Calculated properties

With B2GP-PLYP-D3(BJ)//ωB97X-D3(BJ), we obtain for the gas-phase dissociation TeH(NHMe) → TeH + NHMe (remark: not checked against measurements) a 0 K bond dissociation energy of 1.86 eV.

Calculations on the gas-phase dissociation GaBr3(C2H4) → GaBr3 + C2H4 with r2SCAN-D4//ωB97X-D3(BJ) (remark: not checked against measurements) yield a 0 K bond dissociation energy of 0.41 eV.

Calculations on the reaction CHFBrI(g) → CHBrI(g) + F(g) with PBE0-D3(BJ)//ωB97X-D3(BJ) (remark: not checked against measurements) yield a 0 K bond dissociation energy of 4.40 eV.

With B2GP-PLYP-D3(BJ)//ωB97X-D3(BJ), we obtain for the reaction BCl(AsH3)(g) → B(AsH3)(g) + Cl(g) (remark: not checked against measurements; the neutral has a lower form) a 0 K bond dissociation energy of 4.97 eV.

Calculations on the loss of OH from Sn(OH)4 to give Sn(OH)3 in the gas phase with PBE0-D3(BJ)//ωB97X-D3(BJ) (remark: not checked against measurements) yield a 0 K bond dissociation energy of 3.59 eV.

Calculations on the reaction CHF2CF2CH2F(g) → CHF2CF2CH2(g) + F(g) (parent molecule: 1,1,2,2,3-pentafluoropropane) with r2SCAN-D4//ωB97X-D3(BJ) (remark: not checked against measurements) yield a 0 K bond dissociation energy of 4.49 eV.

With ωB97M-V//ωB97X-D3(BJ), we obtain for the gas-phase dissociation SiCl2(OMe2) → SiCl2 + Me2O (remark: not checked against measurements) a 0 K bond dissociation energy of 0.66 eV.

With CCSD(T)//ωB97X-D3(BJ), we obtain for the gas-phase dissociation Ir(OMe)3 → Ir(OMe)2 + OCH3 (remark: not checked against measurements; a ground state's spin is unsure) a 0 K bond dissociation energy of 2.80 eV.

Calculations on the gas-phase dissociation InMe(PH3) → InMe + PH3 with r2SCAN-D4//ωB97X-D3(BJ) (remark: not checked against measurements) yield a 0 K bond dissociation energy of 0.17 eV.

With ωB97M-V//ωB97X-D3(BJ), we obtain for the gas-phase dissociation SnH(CF3) → SnH + CF3 (remark: not checked against measurements) a 0 K bond dissociation energy of 2.40 eV.

Calculations on the gas-phase dissociation GaH2(OSiMe3) → GaH(OSiMe3) + H with CCSD(T)//ωB97X-D3(BJ) (remark: not checked against measurements) yield a 0 K bond dissociation energy of 3.37 eV.

With PBE0-D3(BJ)//ωB97X-D3(BJ), we obtain for the loss of NH2 from SnF(NH2)2 to give SnF(NH2) in the gas phase (remark: not checked against measurements) a 0 K bond dissociation energy of 1.17 eV.